Ge3Si7 (Cm), aluminum-on-silicon substitution (site 6 of 7), 1 in 21; r2SCAN (remark: doubtful: it includes the strain energy of another functional's geometry); substitution energy 0.81 eV
Ba3Zr2TiO9 (P-3m1); PBE; mean electron effective mass 0.66 m_e
In4AlP4As (R3m); PBEsol; volume 24.9 Å³/atom
MgAuGa (P31m); PBEsol; lattice constant a 7.374 Å; lattice constant c 3.359 Å